Calculated properties

DFT (LDA) gives GaB$_{4}$P$_{5}$ [R3m] an enthalpy of formation of -0.3 eV atom⁻¹.
DFT-r2SCAN gives BaRuTe [P$\bar{6}$m2] an enthalpy of formation of -0.5 eV atom⁻¹.
r2SCAN+D3(BJ) gives ordered Zn$_{0.75}$Cd$_{0.25}$S$_{0.25}$Se$_{0.25}$Te$_{0.5}$ [Cm] (remark: doubtful: it includes the strain energy of another functional's geometry) an enthalpy of formation of -0.7 eV atom⁻¹.
DFT-r2SCAN predicts that VRuBi [F$\bar{4}$3m] has an enthalpy of formation of 0.1 eV atom⁻¹.
vdW-DF2 predicts that Rb2NaLiZn2Se4 [C222] has an enthalpy of formation of -1.1 eV atom⁻¹.
DFT-r2SCAN predicts that KVOBr$_{3}$Cl [P1] (remark: doubtful: it includes the strain energy of another functional's geometry) has an enthalpy of formation of -1.7 eV atom⁻¹.
SCAN+rVV10 predicts that Hg2SnGeAs4 [I-4] has an enthalpy of formation of 0.0 eV atom⁻¹.
MACE-MPA-0 (machine-learned potential) gives MgCu$_{3}$B [Amm2] an enthalpy of formation of 0.2 eV atom⁻¹.
SevenNet-0 (machine-learned potential) predicts that Ag$_{2}$GeS$_{3}$ [Cmc2$_{1}$] has an enthalpy of formation of -0.2 eV atom⁻¹. Measurements on Ag2GeS3 (Cmc21) find a formation enthalpy of -198 kJ/mol (298 K, EMF).
OFR2 gives HfNb$_{2}$N [P4/nmm] an enthalpy of formation of -0.9 eV atom⁻¹.
DFT-r2SCAN gives ordered Rb$_{0.5}$K$_{0.5}$TlAg$_{2}$Te$_{2}$ [C2/m] an enthalpy of formation of -0.5 eV atom⁻¹.
DFT-HSE06 predicts that SrCu2Al9 [P6/mmm] (remark: doubtful: it includes the strain energy of another functional's geometry) has an enthalpy of formation of -0.1 eV atom⁻¹.
OFR2 predicts that AuInSb$_{2}$ [Pmm2] has an enthalpy of formation of 0.1 eV atom⁻¹.
r2SCAN+SOC predicts that Be6ZnS2Se5 [R3m] (remark: doubtful: it includes the strain energy of another functional's geometry) has an enthalpy of formation of -1.0 eV atom⁻¹.
PET-MAD-S 1.6+D3(BJ) (machine-learned potential) predicts that Be$_{2}$PAt [I$\bar{4}$2d] has an enthalpy of formation of -0.3 eV atom⁻¹.
TPSS gives Pb$_{3}$BeN$_{2}$O [P4/mmm] (remark: doubtful: it includes the strain energy of another functional's geometry) an enthalpy of formation of 0.0 eV atom⁻¹.